1. PdAsSe (#60): HSE06+D3 calculated E<sub>g</sub> (direct) 1.23 eV, calculated fundamental gap including spin–orbit effects 1.11 eV, mass per unit volume 7.15 g cm⁻³, E<sub>compound</sub> − E<sub>competing</sub> phases 17 meV atom⁻¹ [experimental value: PdAsSe (kalungaite, Pa-3): density = 7.59 g/cm³ (calculated from X-ray cell, natural mineral)]
2. Ag3AsS4 (Pmn21): HSE06 calculated E<sub>g</sub> (direct) 1.65 eV, calculated fundamental gap including spin–orbit effects 1.64 eV, mass per unit volume 4.74 g cm⁻³, E<sub>compound</sub> − E<sub>competing</sub> phases -10 meV atom⁻¹